Ti2AlN [R3m] by DFT (PBEsol) -> electron-phonon resistivity at 300 K 18.1 micro-ohm cm; vs measured: Ti2AlN (211 MAX phase, P63/mmc): resistivity = 34.3 μΩ cm (300 K, sample b, residual resistivity ratio 2.8)
Sc2P [P4/nmm, #129], on the lattice of Sc2As by DFT (PBEsol) -> electron-phonon resistivity at 300 K 45.1 micro-ohm cm
Y3AuAg2 [P-3m1, #164] by DFT (PBEsol) -> electron-phonon resistivity at 300 K 25.3 micro-ohm cm
rutile iridium(IV) oxide, +1% uniaxial strain along [110] by r2SCAN meta-GGA -> electron-phonon resistivity at 300 K 8.9 micro-ohm cm; vs measured: unstrained IrO2 (rutile, P42/mnm): resistivity = 49 μΩ cm (300 K)
RuAl7 [Fmmm, #69] by DFT (PBEsol) -> electron-phonon resistivity at 300 K 17.5 micro-ohm cm
Hf2Nb2CN3 [Pmmm] by r2SCAN meta-GGA -> electron-phonon resistivity at 300 K 32.4 micro-ohm cm
V4InC2As [P-6m2, #187] by DFT (PBEsol) -> electron-phonon resistivity at 300 K 32.6 micro-ohm cm
Cu2AuIn2 [P3m1, #156], on the lattice of Ni2AuIn2 by r2SCAN meta-GGA -> electron-phonon resistivity at 300 K 6.5 micro-ohm cm
MgPd2Ga [Cmcm] by r2SCAN meta-GGA -> electron-phonon resistivity at 300 K 11.7 micro-ohm cm
La2Si3 [Imm2] by r2SCAN meta-GGA (remark: doubtful) -> electron-phonon resistivity at 300 K 96.4 micro-ohm cm
Ca2AuCu3 [Cm, #8], on the lattice of Ca2AuZn3 by r2SCAN meta-GGA -> electron-phonon resistivity at 300 K 12.4 micro-ohm cm
LaNiAl2 [Cmcm, #63] by r2SCAN meta-GGA -> electron-phonon resistivity at 300 K 28.8 micro-ohm cm
LaAuGa6 [P4/mmm] by r2SCAN meta-GGA -> electron-phonon resistivity at 300 K 20.0 micro-ohm cm
AlZr3Ti2 [P4/mmm, #123] by DFT (PBEsol) (remark: doubtful) -> electron-phonon resistivity at 300 K 81.2 micro-ohm cm
ScHfAu4 [P4/mmm, #123] by r2SCAN meta-GGA -> electron-phonon resistivity at 300 K 17.4 micro-ohm cm
CaLa2Te3 [P-3m1, #164] by r2SCAN meta-GGA -> electron-phonon resistivity at 300 K 59.6 micro-ohm cm
Zr2TiC3 [I4/mmm, #139] by r2SCAN meta-GGA -> electron-phonon resistivity at 300 K 28.6 micro-ohm cm
BaMg2PtSi [I4mm, #107] by r2SCAN meta-GGA -> electron-phonon resistivity at 300 K 21.2 micro-ohm cm
ZrMoGe4 [Cmmm, #65] by r2SCAN meta-GGA -> electron-phonon resistivity at 300 K 22.6 micro-ohm cm
LaMgPtGe2 [I-4m2, #119], on the lattice of SrMgPtGe2 by r2SCAN meta-GGA -> electron-phonon resistivity at 300 K 23.5 micro-ohm cm
Zr4In2BC [P-3m1, #164] by r2SCAN meta-GGA -> electron-phonon resistivity at 300 K 29.6 micro-ohm cm
LaYPdZn [Amm2, #38] by r2SCAN meta-GGA -> electron-phonon resistivity at 300 K 82.3 micro-ohm cm
ScPtPdZn [I-4m2, #119] by r2SCAN meta-GGA -> electron-phonon resistivity at 300 K 10.2 micro-ohm cm
AgB [I4/mmm, #139] by DFT (PBEsol) -> electron-phonon resistivity at 300 K 13.2 micro-ohm cm